First-principles data

CH3CH(CH3)OH adsorbed on Rh(111) precovered with 1.3 hfac per nm², 1.57 nm² cell, hfac: hexafluoroacetylacetonate; rev-vdW-DF2; smallest bond length between O of the adsorbate and Rh of the surface: 2.17 Å; longest intra-adsorbate C-C bond length: 1.52 Å; C–O bond length in the adsorbate: 1.47 Å